{"compound": "triclinic C18H10Cl2O2", "space_group": "No. 2", "method": "r²SCAN+rVV10 shifted to the HSE06 gap", "static refractive index n(0)": 1.90, "optical dielectric constant": 3.59, "real refractive index (589 nm)": 1.98, "birefringence Δn at long wavelengths": 0.324, "double refraction for 589 nm light": 0.403, "Abbe number (νd)": 12}
{"compound": "triclinic C12H9ClN2S", "space_group": "No. 2", "method": "r²SCAN+rVV10 shifted to the HSE06 gap", "static refractive index n(0)": 1.89, "optical dielectric constant": 3.56, "real refractive index (589 nm)": 1.96, "birefringence Δn at long wavelengths": 0.610, "double refraction for 589 nm light": 0.724, "Abbe number (νd)": 14}
{"compound": "hexagonal NaLiCO3 (lithium sodium carbonate)", "space_group": "No. 189", "experiment": "NaLiCO3 (triclinic): size of the birefringence = 0.126 (single crystal, approximate)", "method": "r²SCAN shifted to the HSE06 gap", "static refractive index n(0)": 1.51, "optical dielectric constant": 2.28, "real refractive index (589 nm)": 1.52, "birefringence Δn at long wavelengths": 0.152, "double refraction for 589 nm light": 0.160, "Abbe number (νd)": 65}
{"compound": "orthorhombic ordered Sn0.5Ge0.5O2", "space_group": "No. 65", "method": "r²SCAN shifted to the HSE06 gap", "static refractive index n(0)": 1.94, "optical dielectric constant": 3.77, "real refractive index (589 nm)": 1.98, "birefringence Δn at long wavelengths": 0.077, "double refraction for 589 nm light": 0.074, "Abbe number (νd)": 36}
{"compound": "Mg2SnSiN4", "space_group": "I-42m", "method": "r²SCAN shifted to the HSE06 gap", "static refractive index n(0)": 2.15, "optical dielectric constant": 4.64, "real refractive index (589 nm)": 2.23, "birefringence Δn at long wavelengths": 0.098, "double refraction for 589 nm light": 0.114, "Abbe number (νd)": 20}
{"compound": "Ca(VO)2(PO4)2", "space_group": "Fdd2", "method": "r²SCAN+U shifted to the HSE06 gap", "static refractive index n(0)": 1.90, "optical dielectric constant": 3.61, "real refractive index (589 nm)": 1.94, "birefringence Δn at long wavelengths": 0.172, "double refraction for 589 nm light": 0.192, "Abbe number (νd)": 29}
{"compound": "monoclinic Cl4CsI", "space_group": "No. 15", "method": "r²SCAN+rVV10 shifted to the HSE06 gap", "static refractive index n(0)": 2.01, "optical dielectric constant": 4.05, "real refractive index (589 nm)": 2.11, "birefringence Δn at long wavelengths": 0.294, "double refraction for 589 nm light": 0.347, "Abbe number (νd)": 13}
{"compound": "tetragonal LaS4Ta", "space_group": "No. 141", "method": "r²SCAN+rVV10 shifted to the HSE06 gap", "static refractive index n(0)": 2.44, "optical dielectric constant": 5.96, "real refractive index (589 nm)": 2.64, "birefringence Δn at long wavelengths": 0.188, "double refraction for 589 nm light": 0.229, "E_onset (direct absorption, α = 1/μm) [eV]": 2.98}
{"compound": "trigonal AgLiO8Tc2", "space_group": "No. 164", "method": "r²SCAN shifted to the HSE06 gap", "static refractive index n(0)": 2.10, "optical dielectric constant": 4.41, "real refractive index (589 nm)": 2.19, "birefringence Δn at long wavelengths": 0.108, "double refraction for 589 nm light": 0.153, "Abbe number (νd)": 15}
{"compound": "monoclinic BaMn2O9P2", "space_group": "No. 5", "method": "r²SCAN+U shifted to the HSE06 gap", "static refractive index n(0)": 1.79, "optical dielectric constant": 3.22, "real refractive index (589 nm)": 1.84, "birefringence Δn at long wavelengths": 0.119, "double refraction for 589 nm light": 0.134, "Abbe number (νd)": 23}
{"compound": "monoclinic Br8Cd2Tc", "space_group": "No. 12", "method": "r²SCAN+rVV10 shifted to the HSE06 gap", "static refractive index n(0)": 2.17, "optical dielectric constant": 4.70, "real refractive index (589 nm)": 2.36, "birefringence Δn at long wavelengths": 0.065, "double refraction for 589 nm light": 0.098, "E_onset (direct absorption, α = 1/μm) [eV]": 2.48}
{"compound": "rhombohedral Ba2F12SrZn3", "space_group": "No. 166", "method": "r²SCAN shifted to the HSE06 gap", "static refractive index n(0)": 1.51, "optical dielectric constant": 2.28, "real refractive index (589 nm)": 1.52, "birefringence Δn at long wavelengths": 0.017, "double refraction for 589 nm light": 0.017, "Abbe number (νd)": 91}
{"compound": "cubic F6InNiTl2", "space_group": "No. 225", "method": "r²SCAN+U shifted to the HSE06 gap", "static refractive index n(0)": 2.10, "optical dielectric constant": 4.42, "real refractive index (589 nm)": 2.48, "E_onset (direct absorption, α = 1/μm) [eV]": 2.45, "calculated optical absorption onset relative to Eg [eV]": 1.47, "E_onset (direct absorption, α = 10/μm) [eV]": 2.47}
{"compound": "monoclinic F6GaSb", "space_group": "No. 12", "method": "r²SCAN shifted to the HSE06 gap", "static refractive index n(0)": 1.61, "optical dielectric constant": 2.59, "real refractive index (589 nm)": 1.64, "birefringence Δn at long wavelengths": 0.003, "double refraction for 589 nm light": 0.003, "Abbe number (νd)": 30}
{"compound": "NbOIBrCl", "space_group": "C2", "method": "r²SCAN+rVV10 shifted to the HSE06 gap", "static refractive index n(0)": 2.39, "optical dielectric constant": 5.72, "real refractive index (589 nm)": 2.81, "birefringence Δn at long wavelengths": 0.291, "double refraction for 589 nm light": 0.652, "E_onset (direct absorption, α = 1/μm) [eV]": 2.20}
{"compound": "triclinic C15H14N2OSe", "space_group": "No. 2", "method": "r²SCAN+rVV10 shifted to the HSE06 gap", "static refractive index n(0)": 1.94, "optical dielectric constant": 3.76, "real refractive index (589 nm)": 2.10, "birefringence Δn at long wavelengths": 0.512, "double refraction for 589 nm light": 0.749, "E_onset (direct absorption, α = 1/μm) [eV]": 2.64}
{"compound": "monoclinic Na3TbTe6Tm2", "space_group": "No. 12", "method": "r²SCAN+rVV10 shifted to the HSE06 gap", "static refractive index n(0)": 2.61, "optical dielectric constant": 6.80, "real refractive index (589 nm)": 2.91, "birefringence Δn at long wavelengths": 0.173, "double refraction for 589 nm light": 0.305, "E_onset (direct absorption, α = 1/μm) [eV]": 2.95}
{"compound": "triclinic Fe4MgO16P4", "space_group": "No. 1", "method": "r²SCAN+U shifted to the HSE06 gap", "static refractive index n(0)": 1.70, "optical dielectric constant": 2.88, "real refractive index (589 nm)": 1.70, "birefringence Δn at long wavelengths": 0.035, "double refraction for 589 nm light": 0.095, "E_onset (direct absorption, α = 1/μm) [eV]": 2.01}
{"compound": "monoclinic AtMnO2Sb", "space_group": "No. 11", "method": "r²SCAN+rVV10 shifted to the HSE06 gap", "static refractive index n(0)": 2.42, "optical dielectric constant": 5.85, "real refractive index (589 nm)": 2.62, "birefringence Δn at long wavelengths": 0.213, "double refraction for 589 nm light": 0.270, "E_onset (direct absorption, α = 1/μm) [eV]": 2.67}
{"compound": "orthorhombic NpO6PaRb", "space_group": "No. 74", "method": "r²SCAN shifted to the HSE06 gap", "static refractive index n(0)": 1.93, "optical dielectric constant": 3.74, "real refractive index (589 nm)": 1.99, "birefringence Δn at long wavelengths": 0.008, "double refraction for 589 nm light": 0.016, "Abbe number (νd)": 23}
{"compound": "BiCu2AlS4", "space_group": "I-42m", "method": "r²SCAN shifted to the HSE06 gap", "static refractive index n(0)": 2.80, "optical dielectric constant": 7.83, "real refractive index (589 nm)": 3.20, "birefringence Δn at long wavelengths": 0.185, "double refraction for 589 nm light": 0.320, "E_onset (direct absorption, α = 1/μm) [eV]": 1.80}
{"compound": "Na3PdRh3O8", "space_group": "R-3m", "method": "r²SCAN shifted to the HSE06 gap", "static refractive index n(0)": 2.47, "optical dielectric constant": 6.10, "real refractive index (589 nm)": 2.89, "birefringence Δn at long wavelengths": 0.511, "double refraction for 589 nm light": 0.723, "E_onset (direct absorption, α = 1/μm) [eV]": 2.14}
{"compound": "monoclinic Cr2F7Rb", "space_group": "No. 10", "method": "r²SCAN+U shifted to the HSE06 gap", "static refractive index n(0)": 1.48, "optical dielectric constant": 2.19, "real refractive index (589 nm)": 1.49, "birefringence Δn at long wavelengths": 0.054, "double refraction for 589 nm light": 0.057, "Abbe number (νd)": 62}
{"compound": "monoclinic Cr2MnNa2Se6", "space_group": "No. 12", "method": "r²SCAN shifted to the HSE06 gap", "static refractive index n(0)": 3.33, "optical dielectric constant": 11.1, "real refractive index (589 nm)": 3.28, "birefringence Δn at long wavelengths": 0.734, "double refraction for 589 nm light": 0.576, "E_onset (direct absorption, α = 1/μm) [eV]": 0.70}
{"compound": "orthorhombic AcCs3O3", "space_group": "No. 74", "method": "r²SCAN+rVV10 shifted to the HSE06 gap", "static refractive index n(0)": 1.89, "optical dielectric constant": 3.56, "real refractive index (589 nm)": 1.94, "birefringence Δn at long wavelengths": 0.023, "double refraction for 589 nm light": 0.025, "E_onset (direct absorption, α = 1/μm) [eV]": 3.64}
{"compound": "half-Heusler BiHfRh", "method": "r²SCAN shifted to the HSE06 gap+SOC", "static refractive index n(0)": 4.15, "optical dielectric constant": 17.2, "real refractive index (589 nm)": 4.93, "E_onset (direct absorption, α = 1/μm) [eV]": 0.84, "calculated optical absorption onset relative to Eg [eV]": 0.08, "E_onset (direct absorption, α = 10/μm) [eV]": 1.81}
{"compound": "trigonal ordered Cs1.5K0.5CoCl4", "space_group": "No. 164", "method": "r²SCAN+U+rVV10 shifted to the HSE06 gap", "static refractive index n(0)": 1.62, "optical dielectric constant": 2.63, "real refractive index (589 nm)": 1.64, "birefringence Δn at long wavelengths": 0.034, "double refraction for 589 nm light": 0.038, "Abbe number (νd)": 44}
{"compound": "trigonal Ag6BrCl5", "space_group": "No. 156", "method": "r²SCAN+rVV10 shifted to the HSE06 gap", "static refractive index n(0)": 1.96, "optical dielectric constant": 3.86, "real refractive index (589 nm)": 2.04, "birefringence Δn at long wavelengths": 0.038, "double refraction for 589 nm light": 0.065, "E_onset (direct absorption, α = 1/μm) [eV]": 2.54}
{"compound": "monoclinic ordered AgInTe1.5S0.5", "space_group": "No. 5", "method": "r²SCAN+rVV10 shifted to the HSE06 gap", "static refractive index n(0)": 2.90, "optical dielectric constant": 8.44, "real refractive index (589 nm)": 3.34, "birefringence Δn at long wavelengths": 0.025, "double refraction for 589 nm light": 0.061, "E_onset (direct absorption, α = 1/μm) [eV]": 1.18}
{"compound": "Li4Pt3O8", "space_group": "R-3m", "method": "r²SCAN shifted to the HSE06 gap", "static refractive index n(0)": 2.21, "optical dielectric constant": 4.89, "real refractive index (589 nm)": 2.29, "birefringence Δn at long wavelengths": 0.216, "double refraction for 589 nm light": 0.237, "Abbe number (νd)": 21}
{"compound": "trigonal CeCrO8P2", "space_group": "No. 147", "method": "r²SCAN+U shifted to the HSE06 gap", "static refractive index n(0)": 1.75, "optical dielectric constant": 3.06, "real refractive index (589 nm)": 1.77, "birefringence Δn at long wavelengths": 0.025, "double refraction for 589 nm light": 0.026, "Abbe number (νd)": 66}
{"compound": "orthorhombic BeTe2Zn", "space_group": "No. 26", "method": "r²SCAN+rVV10 shifted to the HSE06 gap", "static refractive index n(0)": 2.66, "optical dielectric constant": 7.10, "real refractive index (589 nm)": 2.85, "birefringence Δn at long wavelengths": 0.041, "double refraction for 589 nm light": 0.050, "E_onset (direct absorption, α = 1/μm) [eV]": 3.11}